Cr2Ru2O11 (P-1) / r²SCAN+U+rVV10 / mass density 4.09 g/cc / formation energy ΔEcp relative to the most competing phases 105 meV/atom
Ba3YN3 (P21/c, #14) / r2SCAN / mass density 5.43 g/cc / formation energy ΔEcp relative to the most competing phases 111 meV/atom / atomization energy per atom 4.41 eV/atom
Co2RuSb4 (P21/c, #14) / r²SCAN+rVV10 / mass density 8.93 g/cc / formation energy ΔEcp relative to the most competing phases 69 meV/atom / atomization energy per atom 4.10 eV/atom / DOS at the Fermi level 0.31 per eV per atom
BaPbZr2O6 (Imm2, #44) / r2SCAN / mass density 7.00 g/cc / formation energy ΔEcp relative to the most competing phases 23 meV/atom / atomization energy per atom 6.48 eV/atom
Cd5SeS4 (R3m) / r²SCAN+rVV10 / mass density 4.98 g/cc / formation energy ΔEcp relative to the most competing phases 7 meV/atom / atomization energy per atom 2.93 eV/atom
Ba3MgTe4 (Pnma, #62) / r2SCAN / mass density 4.75 g/cc / formation energy ΔEcp relative to the most competing phases 54 meV/atom / atomization energy per atom 3.92 eV/atom
Y2TaPdS6 (P21/c, #14) / r²SCAN+rVV10 / mass density 5.41 g/cc / formation energy ΔEcp relative to the most competing phases 105 meV/atom / atomization energy per atom 5.56 eV/atom / DOS at the Fermi level 0.27 per eV per atom
BaZnSbTe4 (C2, #5) / r2SCAN / mass density 5.33 g/cc / formation energy ΔEcp relative to the most competing phases 61 meV/atom / atomization energy per atom 2.93 eV/atom
Ca3Ru (R-3m) / r2SCAN / mass density 2.57 g/cc / formation energy ΔEcp relative to the most competing phases 23 meV/atom / atomization energy per atom 3.11 eV/atom / DOS at the Fermi level 0.49 per eV per atom
W3Te2 (P21/m, #11), no spin / r²SCAN+rVV10 / mass density 11.95 g/cc / atomization energy per atom 5.79 eV/atom / DOS at the Fermi level 0.412 per eV per atom
ThFeC (P42/mmc, #131) / r2SCAN / mass density 9.56 g/cc / formation energy ΔEcp relative to the most competing phases 41 meV/atom / atomization energy per atom 6.34 eV/atom / DOS at the Fermi level 0.41 per eV per atom
MgGa2TiO6 (P-1, #2) / r²SCAN+rVV10 / mass density 4.73 g/cc / formation energy ΔEcp relative to the most competing phases 35 meV/atom / atomization energy per atom 5.68 eV/atom
InAl3N4 (Cm, #8) / r2SCAN / mass density 4.51 g/cc / formation energy ΔEcp relative to the most competing phases 86 meV/atom / atomization energy per atom 5.21 eV/atom
ScZr3Cr8Al6C6 (Cm, #8) / r2SCAN / mass density 5.26 g/cc / formation energy ΔEcp relative to the most competing phases 17 meV/atom / atomization energy per atom 5.28 eV/atom / DOS at the Fermi level 0.31 per eV per atom
ZnAl2B2ON4 (P21, #4) / r2SCAN / mass density 3.63 g/cc / atomization energy per atom 5.79 eV/atom
Mn3O2Te (Ibam) / r2SCAN / mass density 5.31 g/cc / atomization energy per atom 4.30 eV/atom